r²SCAN+rVV10 run on free-standing (011) slab of polar orthorhombic (Pca21) HfO2 with 8 cation layers, polar c axis, 2 O replaced with F (2 F per O) on each face of a 37 Å² surface cell (remark: not checked against measurements) finished: relative energy of the parent bulk polymorph, referenced to bulk monoclinic P21/c = 44.8 meV per cation, vacuum level on the side the polarization points toward minus that on the opposite side = -1.94 eV